Experiment gives B2O3 (amorphous) a thermal conductivity of 0.58 W/(m K) (300 K). When B$_2$O$_3$ (Aea2, #41) (temperature: 300) is calculated with DFT-r2SCAN, the lattice contribution to the c-axis thermal conductivity at 300 K from Boltzmann transport theory at the r2SCAN level is 66.43 W/mK.

When Al$_3$AsSe$_2$S (Cm, #8) (temperature: 300) is calculated with r2SCAN+rVV10, the lattice contribution to the c-axis thermal conductivity at 300 K from Boltzmann transport theory at the r2SCAN level is 10.32 W/mK.